First-principles data

We ran r2SCAN meta-GGA on C1 S1 Ta2 (R-3m) and found that its atomic volume is 13.8 Å³/atom. When antifluorite sodium selenide is calculated with DFT (PBEsol), the static dielectric constant ε0 is 7.2.